With vdW-DF2, we obtain for BiF12MgSb in No. 1 a formation enthalpy of -2.5 eV per atom.
Calculations on Ag2Cl6GeSn in No. 146 with r2SCAN+rVV10+SOC yield a formation enthalpy of -0.9 eV per atom.
With PBEsol, we obtain for Nb2S5 in C2/c a formation enthalpy of -0.7 eV per atom.
With r2SCAN+D3(BJ), we obtain for Ga3K3S3SeTe2 in No. 157 a formation enthalpy of -0.2 eV per atom.